ordered Ba0.5Sr0.5Co2O3 (C2/m, monoclinic) by DFT-PBEsol (remark: doubtful: it relaxed to a cell whose proportions differ from the given one's by over 8%) → mean density of states in a window of roughly ±0.4 eV centred on E_F 0.743 states/eV per atom, spin polarization P close to the Fermi level -62.88 %, maximum site-projected spin moment 1.094 μB, mixing energy relative to SrCo2O3 and BaCo2O3 in the Cmmm structure 9.163 meV per atom
magnesium oxide, Ga at the Mg position (GaMg), 1 in 16 by DFT-r2SCAN → ΔE_sub 5.19 eV
ScHf3Al8 (P3m1, trigonal), neutral vacant Al site (VAl) (site 2 of 4), 36-atom cell by TM → mean density of states in a window of roughly ±0.4 eV centred on E_F 0.528 states/eV per atom
TaRu3, slab model of the (0001) surface, about 9 Å thick, with Co for the outermost Ru by v2-sregTM → theoretical band gap 0.00 eV
Ti6N2O (P-31m), (10-10) surface, 4.5 Å film by DFT-r2SCAN → mean density of states in a window of roughly ±0.2 eV centred on E_F 0.701 states/eV per atom
magnesium metasilicate perovskite, W at the Mg position (WMg), 1 in 8 by r2SCAN+D3(BJ) → ΔE_sub 8.42 eV
NiTa2Se6, Bi substituting for Se (site 2 of 3) in a sheet, 1 in 18 by DFT-r2SCAN → mean density of states in a window of roughly ±0.4 eV centred on E_F 0.229 states/eV per atom
Fe4Pt (I4/m), (110) surface, 9.2 Å film by DFT-r2SCAN → mean nearest-neighbour distance 2.465 Å, film thickness t from the outermost nuclear positions 8.377 Å, minimum distance between any two atoms 2.407 Å